DFT results

amorphous silicon lanthanum aluminum oxynitride (Si<sub>0.76</sub>La<sub>0.18</sub>Al<sub>0.06</sub>O<sub>0.595</sub>N<sub>0.857</sub>) by r2SCAN+rVV10 (remark: a learned potential made the glass) => 300 K min. thermal conductivity (Cahill-Pohl) 1.2 W m-1 K-1, high-temperature limit of the Cahill-Pohl minimum thermal conductivity 1.5 W m-1 K-1, longitudinal sound velocity 6.90 km/s, shear wave speed 3.75 km/s
amorphous Sn<sub>0.5</sub>In<sub>0.18</sub>Si<sub>0.18</sub>Ga<sub>0.14</sub>O<sub>1.84</sub> by r2SCAN+rVV10 (remark: a learned potential made the glass) => 300 K min. thermal conductivity (Cahill-Pohl) 0.98 W m-1 K-1, high-temperature limit of the Cahill-Pohl minimum thermal conductivity 1.1 W m-1 K-1, longitudinal sound velocity 5.20 km/s, shear wave speed 2.78 km/s
amorphous As<sub>0.3</sub>Ge<sub>0.3</sub>Te<sub>0.28</sub>Se<sub>0.12</sub> by r2SCAN+rVV10 (remark: a learned potential made the glass; its conductivities tend to be high) => 300 K min. thermal conductivity (Cahill-Pohl) 0.31 W m-1 K-1, high-temperature limit of the Cahill-Pohl minimum thermal conductivity 0.32 W m-1 K-1, longitudinal sound velocity 2.56 km/s, shear wave speed 1.42 km/s
amorphous Ta<sub>0.58</sub>Ge<sub>0.25</sub>Zn<sub>0.09</sub>Al<sub>0.08</sub>O<sub>2.16</sub> by r2SCAN+rVV10 (remark: a learned potential made the glass) => 300 K min. thermal conductivity (Cahill-Pohl) 0.78 W m-1 K-1, high-temperature limit of the Cahill-Pohl minimum thermal conductivity 0.84 W m-1 K-1, longitudinal sound velocity 4.07 km/s, shear wave speed 2.28 km/s
amorphous Zr<sub>0.5</sub>Ti<sub>0.39</sub>Nb<sub>0.11</sub>O<sub>2.06</sub> by r2SCAN+rVV10 (remark: a learned potential made the glass) => 300 K min. thermal conductivity (Cahill-Pohl) 1.1 W m-1 K-1, high-temperature limit of the Cahill-Pohl minimum thermal conductivity 1.3 W m-1 K-1, longitudinal sound velocity 5.93 km/s, shear wave speed 3.10 km/s
amorphous Se<sub>0.56</sub>Sb<sub>0.26</sub>Ge<sub>0.18</sub> by r2SCAN+rVV10 (remark: a learned potential made the glass; its conductivities tend to be high) => 300 K min. thermal conductivity (Cahill-Pohl) 0.28 W m-1 K-1, high-temperature limit of the Cahill-Pohl minimum thermal conductivity 0.28 W m-1 K-1, longitudinal sound velocity 2.34 km/s, shear wave speed 1.27 km/s
amorphous Al<sub>0.53</sub>B<sub>0.4</sub>Si<sub>0.07</sub>O<sub>1.53</sub> by r2SCAN+rVV10 (remark: a learned potential made the glass) => 300 K min. thermal conductivity (Cahill-Pohl) 1.3 W m-1 K-1, high-temperature limit of the Cahill-Pohl minimum thermal conductivity 1.6 W m-1 K-1, longitudinal sound velocity 6.77 km/s, shear wave speed 3.80 km/s
amorphous In<sub>0.77</sub>Si<sub>0.17</sub>Ge<sub>0.06</sub>O<sub>x</sub> by r2SCAN+rVV10 (remark: a learned potential made the glass) => 300 K min. thermal conductivity (Cahill-Pohl) 0.88 W m-1 K-1, high-temperature limit of the Cahill-Pohl minimum thermal conductivity 0.98 W m-1 K-1, longitudinal sound velocity 4.93 km/s, shear wave speed 2.42 km/s
amorphous Hf<sub>0.55</sub>Zr<sub>0.29</sub>Si<sub>0.16</sub>O<sub>x</sub> by r2SCAN+rVV10 (remark: a learned potential made the glass) => 300 K min. thermal conductivity (Cahill-Pohl) 0.97 W m-1 K-1, high-temperature limit of the Cahill-Pohl minimum thermal conductivity 1.1 W m-1 K-1, longitudinal sound velocity 5.06 km/s, shear wave speed 2.70 km/s
amorphous Al<sub>0.41</sub>B<sub>0.37</sub>Mg<sub>0.22</sub>O<sub>1.39</sub> by r2SCAN+rVV10 (remark: a learned potential made the glass) => 300 K min. thermal conductivity (Cahill-Pohl) 1.3 W m-1 K-1, high-temperature limit of the Cahill-Pohl minimum thermal conductivity 1.7 W m-1 K-1, longitudinal sound velocity 7.21 km/s, shear wave speed 3.97 km/s
amorphous Al58Si42 oxide by r2SCAN+rVV10 (remark: a learned potential made the glass) => 300 K min. thermal conductivity (Cahill-Pohl) 1.3 W m-1 K-1, high-temperature limit of the Cahill-Pohl minimum thermal conductivity 1.6 W m-1 K-1, longitudinal sound velocity 7.03 km/s, shear wave speed 4.04 km/s
amorphous Si<sub>0.42</sub>Al<sub>0.4</sub>Zr<sub>0.18</sub>O<sub>1.8</sub> by r2SCAN+rVV10 (remark: a learned potential made the glass) => 300 K min. thermal conductivity (Cahill-Pohl) 1.1 W m-1 K-1, high-temperature limit of the Cahill-Pohl minimum thermal conductivity 1.3 W m-1 K-1, longitudinal sound velocity 6.25 km/s, shear wave speed 3.49 km/s
amorphous Si24Ge16S44Se16 by r2SCAN+rVV10 (remark: a learned potential made the glass; its conductivities tend to be high) => 300 K min. thermal conductivity (Cahill-Pohl) 0.34 W m-1 K-1, high-temperature limit of the Cahill-Pohl minimum thermal conductivity 0.35 W m-1 K-1, longitudinal sound velocity 2.79 km/s, shear wave speed 1.45 km/s
amorphous Al<sub>0.51</sub>Si<sub>0.49</sub>O<sub>1.75</sub> by r2SCAN+rVV10 (remark: a learned potential made the glass) => 300 K min. thermal conductivity (Cahill-Pohl) 1.2 W m-1 K-1, high-temperature limit of the Cahill-Pohl minimum thermal conductivity 1.4 W m-1 K-1, longitudinal sound velocity 6.44 km/s, shear wave speed 3.72 km/s
amorphous Se<sub>0.92</sub>P<sub>0.08</sub> by r2SCAN+rVV10 (remark: a learned potential made the glass; its conductivities tend to be high) => 300 K min. thermal conductivity (Cahill-Pohl) 0.23 W m-1 K-1, high-temperature limit of the Cahill-Pohl minimum thermal conductivity 0.23 W m-1 K-1, longitudinal sound velocity 2.01 km/s, shear wave speed 1.06 km/s
amorphous Sb52Te48 by r2SCAN+rVV10 (remark: a learned potential made the glass; its conductivities tend to be high) => 300 K min. thermal conductivity (Cahill-Pohl) 0.25 W m-1 K-1, high-temperature limit of the Cahill-Pohl minimum thermal conductivity 0.25 W m-1 K-1, longitudinal sound velocity 2.30 km/s, shear wave speed 1.23 km/s